Computed values

HISS predicts that an O vacancy near the interface of monoclinic HfO2(001) on amorphous SiO2 (0.7 Å into the monoclinic HfO2 from interface 1) (remark: one site in one model; the defect moves or rebonds away from this site; its rebonding leaves an atom further out short of a bond; the same calculation in HSE06 missed its lab check) has a transition level above valence band of monoclinic HfO2 (+2/0) of 5.31 eV, a transition level above valence band of monoclinic HfO2 (0/-1) of 5.65 eV and a transition level above valence band of monoclinic HfO2 (-1/-2) of 5.89 eV.